First-principles data

formula  space group  case  method  remark  result
H diffusion along the Σ5 (001) twist GB in fcc Rh  -  -  RPBE  the same calculation in r2SCAN missed its lab check  segregation energy from its most stable site in bulk Rh (negative if bound) -0.23 eV
reaction Si2H6* → SiH3SiH2* + H* on Ni/Si-terminated NiSi(111) with 1.9 dmap (1-dimethylamino-2-propoxide) per nm² preadsorbed  -  1.54 nm² cell, dmap: 1-dimethylamino-2-propoxide  harmonic transition-state theory on r²SCAN+rVV10//rev-vdW-DF2  the same calculation in rev-vdW-DF2 missed its lab check on clean surfaces' barriers; an adsorbed state may be short-lived; the layer has a lower arrangement that the search missed; the surface itself rearranges  log10 of the forward rate constant in s⁻¹ (200 °C) 12.8; log10 of the forward rate constant in s⁻¹ (300 °C) 12.9; log10 of the forward rate constant in s⁻¹ (400 °C) 12.9
Si0.5Ge0.5(100)-(2×1), with one H on each dimer atom  -  etch step H2O2(g) → H2O (near the surface, with no covalent bond to it) + O (on a further Ge and its neighbour Ge), with the surface's Ge-Ge and Ge-Ge parted (the first reaction of H2O2 near the Ge-Ge back bond of (*Ge)(*Si)(*SiH)GeH), near the site: one Ge that starts bonded to Si at 2.38, Ge at 2.44, Ge at 2.44 and Ge at 2.46 Å, 1.22 nm² cell  HSE06-D3(BJ)//r²SCAN+rVV10  its k-points omit Γ, so the gap may be too wide; one random arrangement of the alloy  calculated gap of the thin slab with its surface states (before the step) 2.07 eV; highest occupied level of the slab (before the step, relative to vacuum) -5.26 eV; lowest unoccupied level of the slab (before the step, relative to vacuum) -3.19 eV; calculated gap of the thin slab with its surface states (at the transition state) 0.74 eV; calculated gap of the thin slab with its surface states (with the products adsorbed) 0.93 eV
a-In–Ga–Zn–O with cation ratio In:Ga:Zn = 4:1:1  -  O atom (bonded to 4 In; 2.53 Å from the defect) at interstitial H (charge -1; as H on metal; nearest metals In at 1.8 Å, Zn at 2.0 Å, In at 2.6 Å, Ga at 3.0 Å and Ga at 3.2 Å)  r²SCAN  not checked against measurements; a learned potential made the glass; usually not the lowest form at this charge; without the cell's charged background, about 0.2 eV higher per unit of positive charge; with the core hole its sign may differ  initial-state O 1s binding-energy shift (relative to its element's mean in the defect-free film) 0.16 eV; initial-state O 1s binding-energy shift (relative to the same atom without the defect) -0.02 eV
a-In–Ga–Zn–O with cation ratio In:Ga:Zn = 1:3:6  -  O atom (bonded to 1 In, 1 Ga and 1 Zn; 2.76 Å from the defect) at an O vacancy holding one H (charge +1; as H on metal; the missing O was bonded to 1 In, 1 Ga and 2 Zn; nearest metals Zn at 1.9 Å, Zn at 2.0 Å, Ga at 2.4 Å, In at 2.4 Å and Zn at 2.9 Å)  LAK on r²SCAN geometries  such values missed their lab check; a learned potential made the glass  quadrupole coupling C_Q of ¹⁷O 5.38 MHz
reaction CF* → C* + F* on Ru(0001) precovered with 3.9 CN per nm²  -  periodic surface cell of 1.02 square nanometres  optB88-vdW//rev-vdW-DF2  not checked against measurements  reaction energy (each species adsorbed separately) 0.08 eV
bulk CaF2  Fm-3m  etch reaction CaF2(s) + 2 H(Me2amd)(g) → Ca(Me2amd)2(g) + 2 HF(g) (Me2amd = N,N'-dimethylacetamidinate)  ωB97M-V//r²SCAN+rVV10  only r2SCAN+rVV10 has a lab check's verdict  overall reaction energy per atom removed 5.20 eV
Ge(111) surface with each topmost Ge atom bonded to one H atom  -  etch step (*Ge)GeH(OH)2 + HF(g) + H2O(g) → *GeH + GeHF(OH)2(g) + H2O(g) (HF breaking the last Ge-Ge back bond, with H2O as the proton's relay), lateral cell size: 1.25 nm²  rev-vdW-DF2//r²SCAN+rVV10  r2SCAN+rVV10 missed its lab check on barriers  activation barrier (from the adsorbed state) 1.61 eV; transition-state energy (relative to the separated reactants) 0.49 eV; reverse barrier (from the adsorbed products) 1.00 eV; overall barrier (largest rise from any state to a later one, desorption included) 1.61 eV
wurtzite ZnO  P63mc  N on O's site next to interstitial H, net spin 1 μB at charge +1 and 0 μB at charge 0, in a metastable form at charge 0  r²SCAN  one charge would lose its carrier to a band  mass-weighted displacement ΔQ between the charge states (+1/0) 1.09 amu^½ Å; largest displacement of an atom between the charge states (+1/0) 0.10 Å
clean In0.5Ga0.5As(110) surface after uptake of 8.2 Cl atoms/nm²  -  reaction Cl(g) → Cl(surface), in-plane supercell area: 1.46 nm2  rev-vdW-DF2//r²SCAN+rVV10  r2SCAN+rVV10 missed its lab check on metals; a rebuilt layer, which a real surface needn't reach; the alloy is an ordered stand-in  mean reaction energy (from zero up to this coverage) -3.07 eV
Si(OEt)4 adsorbed on a free monolayer of WSe2  -  intact molecule, surface coverage 0.66 nm^-2  RPBE-D3//r²SCAN+rVV10  not checked against measurements  adsorption energy (negative if bound) -0.83 eV
aqueous [Ti(NH2OH)(H2O)5]³⁺  -  octahedral, doublet, ligand bound by 1 O on N, protonated at amine N; ligand, in any protonation state: hydroxylamine  ωB97M-V/SMD//B3LYP-D4 with 12 explicit outer waters  -  total intrinsic atomic orbital charge on the outer waters 0.73 e
clean ZrN(100) surface after uptake of 7.2 F atoms/nm²  -  reaction 1/2 F2(g) → F(surface), in-plane supercell area: 0.84 nm2  rev-vdW-DF2//r²SCAN+rVV10  not checked against measurements  mean reaction energy (from zero up to this coverage) -4.65 eV; mean reaction energy (from 4.8 per nm² up to this coverage) -4.33 eV
(CH3)2NNH2 on Cp-precovered Mo(110) (2.3 Cp/nm²)  -  periodic surface cell of 1.75 square nanometres  optB88-vdW//rev-vdW-DF2  the same calculation in rev-vdW-DF2 missed its lab check on clean surfaces  adsorption energy (negative if bound) -1.22 eV
a-In–Ga–Zn–O with cation ratio In:Ga:Zn = 2:3:1  -  Ga atom (with a share of the trapped electrons; neighbours O at 1.87, 1.91 and 1.94 Å; nearest metal Ga at 2.39 Å; 4.64 Å from the defect) at interstitial H (charge -1; as a hydroxyl; nearest metals Ga at 2.3 Å, Zn at 2.5 Å, In at 2.6 Å, Ga at 3.1 Å and In at 3.1 Å)  r²SCAN ΔSCF  not checked against measurements; a learned potential made the glass; metals trap two of the electrons, and in HSE06 such forms are almost never as stable as charge +1; includes a lasting rearrangement of the glass; without the cell's charged background, about 0.2 eV higher per unit of positive charge  core-level Ga 2p binding-energy shift (relative to its element's mean in the defect-free film) -0.24 eV
a-InGaZnO4 (cooling rate 3 K/ps)  -  H atom (of a hydroxyl; nearest O at 0.983 and 1.95 Å; its O has Ga at 1.84 Å (which has 4 O), Zn at 2.02 Å (5 O)) at interstitial H (charge +1; as a hydroxyl; nearest metals Ga at 2.4 Å, Zn at 2.5 Å, In at 2.9 Å, Zn at 3.0 Å and Ga at 3.3 Å)  LAK on r²SCAN geometries  such values missed their lab check, which had only other elements; a learned potential made the glass  quadrupole coupling C_Q of ²H 0.237 MHz; field-gradient asymmetry η 0.10
antipolar o-ZrO2 (Pbca) with 3.12% of cation sites occupied by Si and 3.12% by Ce  -  fully relaxed, single Zr30SiCeO64 SQS  HSE06 on r²SCAN+rVV10 geometries  not checked against measurements  energy relative to the polar Pca21 phase 10.1 meV per formula unit
InAl7N8  Cm  interstitial Pt, an ordered alloy, with chemical potentials relative to the elements of -1.88 eV for Pt  r²SCAN with HSE06 band edges  a lower state may be missing; an unsure finite-size correction; not checked against measurements  formation energy with Fermi level at valence band top (charge +4) 3.81 eV; formation energy with Fermi level at valence band top (charge +3) 4.44 eV; formation energy with Fermi level at valence band top (charge +2) 4.99 eV
amorphous Ga-Zn oxide (Ga:Zn = 1:5)  -  Zn atom (bonded to 5 O; 3.03 Å from the defect) at an O vacancy (charge +2; the missing O was bonded to 4 Zn; nearest metals Zn at 1.9 Å, Zn at 2.0 Å, Zn at 2.3 Å, Zn at 2.4 Å and Ga at 2.9 Å)  LAK on r²SCAN geometries  such values missed their lab check; a learned potential made the glass  quadrupole coupling C_Q of ⁶⁷Zn -20.1 MHz
clean Ir(111) surface  -  band of the rock of CH3 bonded to C (mixed with the bend of CH bonded to two C and Ir; 3 modes per cell) at the reacting site after the step Pt(MeCp)Me3 → Pt(MeCp)Me2* + Me*, slab model with a cell area of 1.0 nm²  r²SCAN+rVV10  other bonds also changed, which the equation doesn't show; the product may have lower forms  share of the named motion in the band 35 %
dissociation of adsorbed SiHCl3 into adsorbed SiCl3 and H on the N-covered, Si-terminated Mo3Si(110) surface (11.8 N nm⁻²)  -  periodic surface cell of 1.35 square nanometres  rev-vdW-DF2  this method missed its lab check on clean surfaces' barriers; the surface itself rearranges; the layer rearranges into a lower form than its reference; the layer rearranges into a higher form than its reference, and a lower one may exist; the layer has a lower arrangement that the search missed; counts from the reactant's rearranged layer; may include a further rebuilding of the surface  reverse activation barrier from the separately adsorbed products 1.95 eV
amorphous In-Ga oxide (In:Ga = 1:2)  -  Ga atom (neighbours O at 1.84, 1.89 and 1.91 Å; H at 1.52 Å; nearest metal Ga at 2.68 Å; 1.52 Å from the defect) at an O vacancy holding one H (charge -1; as H on metal; the missing O was bonded to 2 In and 2 Ga; nearest metals In at 1.8 Å, Ga at 2.0 Å, In at 2.1 Å, Ga at 2.5 Å and Ga at 3.7 Å)  r²SCAN ΔSCF  not checked against measurements; a learned potential made the glass; metals trap two of the electrons, and in HSE06 such forms are almost never as stable as charge +1; without the cell's charged background, about 0.2 eV higher per unit of positive charge  core-level Ga 2p binding-energy shift (relative to its element's mean in the defect-free film) -0.11 eV
one additional Mg atom in an amorphous SiOₓ network with x = 1.75  -  for q = 0, averaged over cells with only the lowest-energy site of each counted  r²SCAN+rVV10 on r²SCAN geometries  not checked against measurements; the glass is a bond-switching model  solution energy (against bulk Mg) 0.67 eV; solution energy (against a free Mg atom) -1.14 eV
a-GaZnO (Ga:Zn = 5:1)  -  O atom (bonded to 2 Ga; 3.06 Å from the defect) at interstitial H (charge -1; as H on metal; nearest metals Ga at 1.7 Å, Ga at 1.8 Å, Ga at 2.8 Å, Ga at 3.0 Å and Ga at 3.6 Å)  LAK on r²SCAN geometries  such values missed their lab check; a learned potential made the glass; usually not the lowest form at this charge; includes a lasting rearrangement of the glass; the sign means little, as η is near 1  quadrupole coupling C_Q of ¹⁷O -4.13 MHz